parallel bilayer of H-WTe2 on HfS2 in AbC BcB stacking, sites lettered from the bottom, anions in capitals, strained to a common lattice; HSE06-D3(BJ) on r2SCAN+rVV10 geometries (remark: not checked against measurements; rough, as the gap is nearly or fully closed; sensitive to the layer spacing, which this method didn't relax); energy relative to AbC AbA stacking 14.29 meV per unit cell